| Crystal | Case | Theory | Remark | Desorption energy of the gaseous product [eV] |
|---|---|---|---|---|
| amorphous SiO$_{2}$ with 4.1 × 10¹⁴ OH groups/cm² | reaction O-H* + SiH(NMe2)3 → O-Si(NMe2)3* + H2 (first ligand exchange), simulation box cross-sectional area: 1.45 nm2 | r2SCAN+rVV10 | not checked against measurements; includes a rearrangement after desorption; one patch of a glass that a learned potential made | -0.13 |
| Si(111) with a monolayer of H (one on each outermost Si atom) | etch step (*Si)3Si• + SF4(g) → (*Si)3SiF + SF3(g) (the dangling bond taking F from SF4), simulation box with 1.15 nm² in-plane area | HSE06-D3(BJ)//r2SCAN+rVV10 with a CCSD(T) cluster correction | not checked against measurements; a structure isn't fully relaxed; its electronic state is in doubt | 0.22 |